DFT results

When Ag3 I5 Te1 Zr1 in Cm, No. 8 is calculated with r2SCAN+rVV10, the shear modulus G is 5 GPa and the E-modulus is 13 GPa.
When BeHfN2 in R-3m is calculated with DFT (r2SCAN), the D_calc is 7.27 g/cm3, the E_hull (compound itself excluded from the hull) is 143 meV atom⁻¹ and the crystal binding energy relative to isolated atoms is 6.41 eV per atom.
We ran hybrid DFT (HSE06) on Cu1 Se3 Tl1 Zr1 in Cmcm, No. 63 and found that its calculated bandgap is 1.04 eV.
We ran r2SCAN+U on Mo1 O4 W1 in P-421m, No. 113 and found that its bulk modulus B is 232 GPa.
When Al3 Au1 Mg6 in P63mc, No. 186 is calculated with DFT (PBEsol), the atomic volume is 20.4 Å³/atom.
When Mg1 Te1 in P63/mmc, No. 194 (temperature: 300) is calculated with Boltzmann equation in PET-MAD, on a structure that the potential relaxed and DFT didn't, the proportion of lattice thermal conductivity due to interband phonon tunnelling at 300 K (Boltzmann transport, machine-learned interatomic potential) is 3.40 %, the relative contribution of four-phonon processes to the scattering of heat-carrying modes at 300 K, from the Boltzmann transport equation with a machine-learned potential is 7.8 %, the phonon mean free path at 50% cumulative lattice thermal conductivity at 300 K (BTE, machine-learning potential) is 15.2 nm, the a-axis lattice thermal conductivity at 300 K (BTE, machine-learned potential) is 3.09 W/m·K, the MLIP-BTE κ_l ∥ b at 300 K is 3.09 W/m·K and the c-axis lattice thermal conductivity at 300 K from the Boltzmann transport equation with a machine-learned potential is 4.24 W/m·K.
When SrCN2 in Pnnm is calculated with r2SCANh, the high-frequency dielectric constant is 2.95, the lowest Γ-point optical vibrational wavenumber is 39 cm-1 and the wavenumber of the highest vibrational mode at the Brillouin zone center with TO–LO splitting is 2196 cm-1.
When B8 Os3 V1 in P63/mmc, No. 194 is calculated with DFT (PBEsol), the bulk resistivity at room temperature is 10.8 μΩ·cm.